Calculated properties

## fluorinated monoclinic HfO2(-111) surface (18.3 F/nm²), surface F atom (bonded to 2 Hf; 0.2 Å below the adsorbate-free surface's top heavy atom; one of 3 alike) beside intact adsorbed SiH(NMe2)3, θ = 0.76 nm⁻²
HSE06 ΔSCF on r2SCAN+rVV10 geometries results
remark: its lab check passed, but had no case like this; the surface is metastable, as it has a lower form; a bond of the surface opens
F 1s binding energy (referenced to the vacuum level of the adsorbate-free surface, calibrated to one measured line): 692.87 eV